Computed values

ordered In0.125Ga0.875As [F-43m], electrons as charge carriers by HSE06 with spin–orbit coupling => S (900 K, doping 1e+18 cm⁻³) -304 μV K⁻¹, S (900 K, doping 1e+19 cm⁻³) -148 μV K⁻¹, S (900 K, doping 1e+20 cm⁻³) -132 μV K⁻¹
MgTa2O6 [P321], electrons as charge carriers by r2SCAN with spin–orbit coupling => S (900 K, doping 1e+18 cm⁻³) -776 μV K⁻¹, S (900 K, doping 1e+19 cm⁻³) -578 μV K⁻¹, S (900 K, doping 1e+20 cm⁻³) -380 μV K⁻¹, S (900 K, doping 1e+21 cm⁻³) -187 μV K⁻¹
Ca3HfZr2N6 [C2/m], hole-type charge carriers by HSE06 with spin–orbit coupling => S (900 K, doping 1e+18 cm⁻³) 624 μV K⁻¹, S (900 K, doping 1e+19 cm⁻³) 427 μV K⁻¹, S (900 K, doping 1e+20 cm⁻³) 240 μV K⁻¹, S (900 K, doping 1e+21 cm⁻³) 108 μV K⁻¹
Na3LiP2O7 [C2221], electrons by r2SCAN with spin–orbit coupling => S (900 K, doping 1e+18 cm⁻³) -552 μV K⁻¹, S (900 K, doping 1e+19 cm⁻³) -355 μV K⁻¹, S (900 K, doping 1e+20 cm⁻³) -172 μV K⁻¹
LaMoO5 [P21/c], holes by r2SCAN with spin–orbit coupling (remark: The holes are so heavy that they may hop rather than move in bands, which the calculation assumes) => S (900 K, doping 1e+18 cm⁻³) 782 μV K⁻¹, S (900 K, doping 1e+19 cm⁻³) 584 μV K⁻¹, S (900 K, doping 1e+20 cm⁻³) 385 μV K⁻¹, S (900 K, doping 1e+21 cm⁻³) 177 μV K⁻¹
C5H8LiNO4 [P1], hole-type charge carriers by r2SCAN with spin–orbit coupling (remark: The holes are so heavy that they may hop rather than move in bands, which the calculation assumes) => S (900 K, doping 1e+18 cm⁻³) 798 μV K⁻¹, S (900 K, doping 1e+19 cm⁻³) 599 μV K⁻¹, S (900 K, doping 1e+20 cm⁻³) 401 μV K⁻¹, S (900 K, doping 1e+21 cm⁻³) 202 μV K⁻¹
Al2S3 [I41/amd], holes by r2SCAN with spin–orbit coupling => S (900 K, doping 1e+18 cm⁻³) 701 μV K⁻¹, S (900 K, doping 1e+19 cm⁻³) 503 μV K⁻¹, S (900 K, doping 1e+20 cm⁻³) 303 μV K⁻¹, S (900 K, doping 1e+21 cm⁻³) 92 μV K⁻¹
beta-RuP4 [P-1], electrons by r2SCAN with spin–orbit coupling (remark: The undoped crystal's own electrons and holes change the coefficient by 10 μV/K or more up to 10¹⁸ per cm³ at 900 K, and the second set's often at heavier doping and lower temperature too. Those values hang on the gap, and on giving electrons and holes the same relaxation time. r2SCAN usually makes a gap too narrow. HSE06 gives these bands a gap of 1.92 eV) => S (900 K, doping 1e+18 cm⁻³) -703 μV K⁻¹, S (900 K, doping 1e+19 cm⁻³) -517 μV K⁻¹, S (900 K, doping 1e+20 cm⁻³) -324 μV K⁻¹, S (900 K, doping 1e+21 cm⁻³) -154 μV K⁻¹
Ba2YInS5 [Cmc21], electrons by r2SCAN with spin–orbit coupling => S (900 K, doping 1e+18 cm⁻³) -542 μV K⁻¹, S (900 K, doping 1e+19 cm⁻³) -347 μV K⁻¹, S (900 K, doping 1e+20 cm⁻³) -176 μV K⁻¹
kermesite (Sb2OS2), hole-type charge carriers by HSE06 with spin–orbit coupling => S (900 K, doping 1e+18 cm⁻³) 675 μV K⁻¹, S (900 K, doping 1e+19 cm⁻³) 476 μV K⁻¹, S (900 K, doping 1e+20 cm⁻³) 280 μV K⁻¹, S (900 K, doping 1e+21 cm⁻³) 101 μV K⁻¹
Ca6AlN5 [P63/mcm], electrons as charge carriers by r2SCAN with spin–orbit coupling (remark: The undoped crystal's own electrons and holes change the coefficient by 10 μV/K or more up to 10¹⁸ per cm³ at 900 K, and the second set's often at heavier doping and lower temperature too. Those values hang on the gap, and on giving electrons and holes the same relaxation time. r2SCAN usually makes a gap too narrow. HSE06 gives these bands a gap of 1.50 eV) => S (900 K, doping 1e+18 cm⁻³) -480 μV K⁻¹, S (900 K, doping 1e+19 cm⁻³) -326 μV K⁻¹, S (900 K, doping 1e+20 cm⁻³) -151 μV K⁻¹
half-Heusler HoNiSb, electrons as charge carriers by DFT-HSE06 => S (900 K, doping 1e+18 cm⁻³) 37 μV K⁻¹, S (900 K, doping 1e+19 cm⁻³) -117 μV K⁻¹, S (900 K, doping 1e+20 cm⁻³) -294 μV K⁻¹, S (900 K, doping 1e+21 cm⁻³) -124 μV K⁻¹
Sr3MgPtO6 [R-3c], hole-type charge carriers by r2SCAN with spin–orbit coupling (remark: The holes are so heavy that they may hop rather than move in bands, which the calculation assumes) => S (900 K, doping 1e+18 cm⁻³) 801 μV K⁻¹, S (900 K, doping 1e+19 cm⁻³) 603 μV K⁻¹, S (900 K, doping 1e+20 cm⁻³) 404 μV K⁻¹, S (900 K, doping 1e+21 cm⁻³) 201 μV K⁻¹
ordered Ga0.75Al0.25N [Pm], electrons as charge carriers by r2SCAN with spin–orbit coupling => S (900 K, doping 1e+18 cm⁻³) -447 μV K⁻¹, S (900 K, doping 1e+19 cm⁻³) -254 μV K⁻¹, S (900 K, doping 1e+20 cm⁻³) -96 μV K⁻¹
Ag2GeF6 [P21/c], hole-type charge carriers by r2SCAN with spin–orbit coupling (remark: The holes are so heavy that they may hop rather than move in bands, which the calculation assumes) => S (900 K, doping 1e+18 cm⁻³) 933 μV K⁻¹, S (900 K, doping 1e+19 cm⁻³) 735 μV K⁻¹, S (900 K, doping 1e+20 cm⁻³) 536 μV K⁻¹, S (900 K, doping 1e+21 cm⁻³) 338 μV K⁻¹
Cd3O2S [Cc], hole-type charge carriers by r2SCAN with spin–orbit coupling (remark: The undoped crystal's own electrons and holes change the coefficient by 10 μV/K or more up to 10¹⁹ per cm³ at 600 K and up to 10²⁰ at 900 K, and the second set's often at heavier doping and lower temperature too. Those values, of which some even have their sign reversed, hang on the gap, and on giving electrons and holes the same relaxation time. r2SCAN usually makes a gap too narrow. HSE06 gives these bands a gap of 1.14 eV) => S (900 K, doping 1e+18 cm⁻³) -191 μV K⁻¹, S (900 K, doping 1e+19 cm⁻³) 32 μV K⁻¹, S (900 K, doping 1e+20 cm⁻³) 359 μV K⁻¹, S (900 K, doping 1e+21 cm⁻³) 193 μV K⁻¹